Calculated properties

BaCuZnAs2 (I-4m2, no. 119), Ni at the Zn position (NiZn), 20% Ni doping; DFT (LDA); density of states within about 0.4 eV of the Fermi level 0.414 states/eV per atom
Fe2PtNi (Cmmm, no. 65); DFT-PBE; density of states within about 0.4 eV of the Fermi level 0.765 states/eV per atom; spin polarisation near the Fermi level -46.45 %; largest spin moment on one atom 2.754 μB
Ir2Zn11 (I-43m, no. 217), Ru at the Ir position (RuIr), site fraction 1/4; PW91 (remark: doubtful); density of states within about 0.4 eV of the Fermi level 0.382 states/eV per atom
TiTaAlC (P6_3mc, no. 186); r2SCAN+D3(BJ)-ATM; density of states within about 0.4 eV of the Fermi level 0.324 states/eV per atom
GeSiC (P3m1, no. 156), neutral Si vacancy (VSi) (3-fold site), supercell of 24 atoms; GFN1-xTB (tight binding); density of states within about 0.4 eV of the Fermi level 0.171 states/eV per atom
TaTi4C5 (R-3m); r2SCAN+rVV10; density of states within about 0.4 eV of the Fermi level 0.196 states/eV per atom
Au3CuSn4 (P2/m, no. 10), Ga at the Au position (GaAu) (site 1 of 3), 8.33% Ga doping; DFT (r2SCAN) (remark: doubtful: the k-mesh, or the interpolation on it, may be too coarse); density of states within about 0.4 eV of the Fermi level 0.340 states/eV per atom
HfTiN (Cmmm, no. 65), neutral Ti-on-Hf antisite defect (TiHf), supercell of 24 atoms; optB88-vdW; density of states within about 0.4 eV of the Fermi level 0.506 states/eV per atom
Ag3Al4 (I4/mmm, no. 139); DFT-PBEsol (remark: doubtful); density of states within about 0.4 eV of the Fermi level 0.303 states/eV per atom
HgBa2CuO4 (P4/mmm, no. 123), neutral Hg interstitial (Hg_i), supercell of 32 atoms; optB88-vdW; density of states within about 0.4 eV of the Fermi level 0.094 states/eV per atom
GaAlNAs (P3m1, no. 156), -1% biaxial strain in the (0001) plane, indexed on the ordered cell; DFT (LDA); density of states within about 0.4 eV of the Fermi level 0.138 states/eV per atom
ordered Pd2Ge0.5Si0.5 (P-6, no. 174), neutral Ge-on-Si antisite defect (GeSi) (site 2 of 2), supercell of 36 atoms; DFT-PBEsol; density of states within about 0.4 eV of the Fermi level 0.218 states/eV per atom
Be3Y2As4 (P-6m2, no. 187); WC (remark: doubtful); density of states within about 0.4 eV of the Fermi level 0.193 states/eV per atom; highest zone-centre vibration of the computed cell 736.5 cm⁻¹
In3GaGeTe5 (C2, no. 5), As at the Te position (AsTe) (site 5 of 5), site fraction 1/15; DFT-PBEsol; density of states within about 0.4 eV of the Fermi level 0.382 states/eV per atom
CoB (Pnma, no. 62); revPBE; density of states within about 0.4 eV of the Fermi level 0.309 states/eV per atom
IrPt (Pmmn, no. 59), Au at the Pt position (AuPt), site fraction 1/16; DFT-PBEsol; density of states within about 0.4 eV of the Fermi level 1.162 states/eV per atom
TaTi5C4Si2 (P3m1), Ga substituting for Si (12-fold site), 25% Ga; DFT (r2SCAN); density of states within about 0.4 eV of the Fermi level 0.299 states/eV per atom
Ti2CrWC4 (R-3m); DFT-PBE; density of states within about 0.4 eV of the Fermi level 0.498 states/eV per atom; highest zone-centre vibration of the computed cell 721.2 cm⁻¹
rock-salt TiN (Fm-3m, no. 225), S at the N position (SN), 12.5% S doping; DFT-PBE; density of states within about 0.4 eV of the Fermi level 0.343 states/eV per atom
Hf2Ti2C3N (R-3m), neutral C interstitial, 32-atom cell; DFT-PBEsol; density of states within about 0.4 eV of the Fermi level 0.218 states/eV per atom
MnP-type PtSi; r2SCAN+rVV10; density of states within about 0.4 eV of the Fermi level 0.238 states/eV per atom
VO2(R); DFT-PBEsol; density of states within about 0.4 eV of the Fermi level 0.536 states/eV per atom; spin polarisation near the Fermi level 70.69 %; largest spin moment on one atom 0.794 μB
TaNb2N3 (Pmn2_1, no. 31); SCAN; density of states within about 0.4 eV of the Fermi level 0.085 states/eV per atom
LiZn3 (P6_3/mmc, no. 194), Ga at the Li position (GaLi), site fraction 1/6; DFT-PBEsol; density of states within about 0.4 eV of the Fermi level 0.221 states/eV per atom